Computed values

Formula; Symmetry; Case; Theory; Remark; Result
NiClI; R3m; sheet, 1 layer; PBE+D3(BJ); -; "mean distance to the nearest neighbour 2.533 Å; height between the outermost atoms 2.822 Å; lattice constant a 3.706 Å"
Pd3PtGe2Si2; Pm; -; DFT (PBEsol); -; "density 9.728 g/cm³; mean distance to the nearest neighbour 2.461 Å; lattice constant a 5.671 Å; lattice constant b 3.535 Å; lattice constant c 6.096 Å; β of the conventional cell 90.05 °"
Al3P2As(11-20); P3m1, no. 156; 5.9 Å thick film; DFT-LDA; -; ionization energy 5.6 eV
AuCuAl4; I422; -; DFT (PBEsol); -; "lattice constant a 6.150 Å; lattice constant c 5.035 Å"
Ta2Te3S; -; sheet; DFT-LDA; -; work function 5.2 eV
SnGeSi2O8; Pm, no. 6; neutral silicon vacancy defect (VSi) (site 2 of 2), 48 atoms per supercell; DFT (PBEsol); doubtful: the moment doesn't fit the electron count, so bands are partly filled on this k-mesh; "net spin moment of the cell 3.749 μB; largest spin moment on one atom 0.432 μB"
hafnium titanium nitride HfTi2N3; I4/mmm, no. 139; -; DFT (PBEsol); -; lowest optical phonon at the zone centre (negative if imaginary) 163.1 cm⁻¹
NbWS2Se2; P-6m2, no. 187; -; GFN1-xTB (tight binding); -; "elastic constant C33 87.93 GPa; elastic constant C44 7.80 GPa"